Calculated properties

C6Si5Sn (P3m1) was studied in GFN1-xTB (tight binding), where its C13 equals 82.43 GPa, its C33 equals 425.5 GPa and its C44 equals 96.85 GPa.
Ga2NiRu (P4/mmm) was studied in LDA, where its C13 equals 162.8 GPa, its C33 equals 339.9 GPa, its C44 equals 93.79 GPa, its ν (Hill average) equals 0.323, its longitudinal sound speed in the polycrystalline material equals 5.760 km s⁻¹ and its polycrystalline transverse sound velocity equals 2.947 km s⁻¹.
Si9Sn (I-4) was studied in GFN1-xTB (tight binding), where its C13 equals 65.10 GPa, its C33 equals 128.8 GPa, its C44 equals 54.00 GPa, its ν (Hill average) equals 0.284, its Vickers hardness (empirical model) equals 6.561 GPa and its longitudinal sound speed in the polycrystalline material equals 7.275 km s⁻¹.
I2KTl (P-3m1) was studied in RPBE, where its C13 equals 7.28 GPa, its C33 equals 19.42 GPa, its C44 equals 6.06 GPa, its ν (Hill average) equals 0.307, its longitudinal sound speed in the polycrystalline material equals 2.030 km s⁻¹ and its polycrystalline transverse sound velocity equals 1.071 km s⁻¹.
Within optB88-vdW, SSeSi (P3m1) (lattice fixed to that of GeSSe) is found to have a C13 of 6.44 GPa, a C33 of 23.82 GPa, a C44 of 12.08 GPa and a ν (Hill average) of 0.197.
Ga5AlP4As2 (P3m1) was studied in PBE, where its C13 equals 25.84 GPa, its C33 equals 159.5 GPa and its C44 equals 39.40 GPa.
Al2PAs (R3m) was studied in PBE, where its C13 equals 37.28 GPa, its C33 equals 149.1 GPa and its C44 equals 38.23 GPa.
MgO6Si2Zn (R3) was studied in PBEsol, where its C13 equals 83.31 GPa, its C33 equals 321.6 GPa, its C44 equals 64.60 GPa, its ν (Hill average) equals 0.282, its longitudinal sound speed in the polycrystalline material equals 8.606 km s⁻¹ and its polycrystalline transverse sound velocity equals 4.738 km s⁻¹.
When In (A6 (tetragonal), I4/mmm) is measured, the transverse speed of sound is 710 m/s. When In (I4/mmm) is measured, the Poisson's ratio is 0.45 (298 K). When In (tetragonal, I4/mmm) is measured, the longitudinal speed of sound is 2460 m/s (293 K). hcp indium metal (P63/mmc) was studied in PBE, where its C13 equals 29.76 GPa, its C33 equals 48.22 GPa, its C44 equals 3.87 GPa, its ν (Hill average) equals 0.459, its longitudinal sound speed in the polycrystalline material equals 2.328 km s⁻¹ and its polycrystalline transverse sound velocity equals 0.639 km s⁻¹.
ReSSe (R3m) was studied in PBE+D3(BJ), where its C13 equals 38.75 GPa, its C33 equals 65.12 GPa, its C44 equals 18.90 GPa and its ν (Hill average) equals 0.255.
Within r2SCAN, chalcopyrite lithium indium ditelluride is found to have a C13 of 22.45 GPa, a C33 of 38.90 GPa, a C44 of 17.18 GPa, a ν (Hill average) of 0.304, a longitudinal sound speed in the polycrystalline material of 2.987 km s⁻¹ and a polycrystalline transverse sound velocity of 1.586 km s⁻¹.
yttrium monotelluride (YTe) (P-6m2) was studied in PBE, where its C13 equals 42.44 GPa, its C33 equals 129.5 GPa and its C44 equals 53.75 GPa.
Within PBEsol, Al3AsSb2 (I-4m2) is found to have a C13 of 44.40 GPa, a C33 of 86.29 GPa, a C44 of 39.69 GPa, a ν (Hill average) of 0.274, a Vickers hardness (empirical model) of 4.733 GPa and a longitudinal sound speed in the polycrystalline material of 4.966 km s⁻¹.
Within GFN1-xTB (tight binding), C5Si4Sn (P3m1) is found to have a C13 of 80.89 GPa, a C33 of 423.3 GPa and a C44 of 92.04 GPa.
Within PBE, C5GeSi4 (P3m1) is found to have a C13 of 50.25 GPa, a C33 of 513.6 GPa and a C44 of 150.3 GPa.
zinc silicon nitride (ZnSiN2) (R3m) was studied in PBEsol, where its C13 equals 95.63 GPa, its C33 equals 369.6 GPa and its C44 equals 77.26 GPa.
Within PBEsol, Al3AsP2 (P3m1) is found to have a C13 of 43.67 GPa, a C33 of 157.6 GPa, a C44 of 38.37 GPa, a ν (Hill average) of 0.273, a Vickers hardness (empirical model) of 6.589 GPa and a longitudinal sound speed in the polycrystalline material of 7.024 km s⁻¹.
Within r2SCAN, hcp aluminium (P63/mmc) is found to have a C13 of 59.23 GPa, a C33 of 143.5 GPa and a C44 of 20.41 GPa.
Within PBE, B2NP (P3m1) is found to have a C13 of 55.28 GPa, a C33 of 643.7 GPa and a C44 of 166.6 GPa.
MoCu (P4/mmm) was studied in PBE, where its C13 equals 152.1 GPa, its C33 equals 246.4 GPa, its C44 equals 115.9 GPa, its ν (Hill average) equals 0.376, its longitudinal sound speed in the polycrystalline material equals 5.304 km s⁻¹ and its polycrystalline transverse sound velocity equals 2.368 km s⁻¹.
Within PBE, Ru2TaTi (P4/mmm) is found to have a C13 of 203.0 GPa, a C33 of 293.9 GPa, a C44 of 87.40 GPa, a ν (Hill average) of 0.347, a longitudinal sound speed in the polycrystalline material of 5.359 km s⁻¹ and a polycrystalline transverse sound velocity of 2.591 km s⁻¹.
Within PBE, CuS2Zn (P3m1) is found to have a C13 of 47.18 GPa, a C33 of 123.9 GPa and a C44 of 17.83 GPa.
SeTe2Zn3 (P3m1) was studied in PBEsol+D3, where its C13 equals 38.30 GPa, its C33 equals 96.28 GPa, its C44 equals 18.16 GPa, its ν (Hill average) equals 0.338, its longitudinal sound speed in the polycrystalline material equals 3.923 km s⁻¹ and its polycrystalline transverse sound velocity equals 1.943 km s⁻¹.
Within PBE, silicon(IV) selenide (SiSe2) (I-42d) (lattice fixed to that of GeSe2) is found to have a C13 of 11.85 GPa, a C33 of 32.35 GPa, a C44 of 17.71 GPa, a ν (Hill average) of 0.145, a longitudinal sound speed in the polycrystalline material of 2.946 km s⁻¹ and a polycrystalline transverse sound velocity of 1.898 km s⁻¹.
Hg3SeTe2 (P3m1) was studied in PBE (remark: doubtful), where its C13 equals 23.40 GPa, its C33 equals 63.00 GPa and its C44 equals 11.39 GPa.
HLi4P (I41/a) was studied in PBEsol, where its C13 equals 18.59 GPa, its C33 equals 78.08 GPa, its C44 equals 22.75 GPa, its ν (Hill average) equals 0.300, its longitudinal sound speed in the polycrystalline material equals 6.460 km s⁻¹ and its polycrystalline transverse sound velocity equals 3.452 km s⁻¹.
CGa2Mn6N (P4/mmm) was studied in PBE, where its C13 equals 107.6 GPa, its C33 equals 444.5 GPa, its C44 equals 102.0 GPa, its largest single-site spin moment (m_max) equals 1.332 Bohr magnetons, its ν (Hill average) equals 0.261 and its longitudinal sound speed in the polycrystalline material equals 7.166 km s⁻¹.
Within PBEsol, WN (P63mc) is found to have a C13 of 260.3 GPa, a C33 of 696.2 GPa, a C44 of 59.01 GPa, a ν (Hill average) of 0.394, a longitudinal sound speed in the polycrystalline material of 5.451 km s⁻¹ and a polycrystalline transverse sound velocity of 2.284 km s⁻¹.
Within PBEsol, Al2SbAs (P-4m2) is found to have a C13 of 43.24 GPa, a C33 of 88.62 GPa, a C44 of 41.37 GPa, a ν (Hill average) of 0.264, a Vickers hardness (empirical model) of 4.956 GPa and a longitudinal sound speed in the polycrystalline material of 5.121 km s⁻¹.
BiPbSbSi (R3m) was studied in LDA, where its C13 equals 26.87 GPa, its C33 equals 97.99 GPa, its C44 equals 6.41 GPa and its ν (Hill average) equals 0.351.
Within PBEsol, InN3Y2 (I4/mmm) is found to have a C13 of 102.7 GPa, a C33 of 312.5 GPa and a C44 of 109.6 GPa.
Mg3SeTe2 (P63mc) was studied in PBE, where its C13 equals 25.43 GPa, its C33 equals 59.34 GPa and its C44 equals 11.46 GPa.